First-principles data

When K5NaBr6 (potassium sodium bromide) (C2/m) is calculated with r2SCAN+rVV10, the volume per atom is 33.4 Å³ per atom. We ran r2SCAN on Hf5Ga3S (hafnium gallium sulfide) (P6_3/mcm) and found that its formation enthalpy is -0.83 eV atom⁻¹.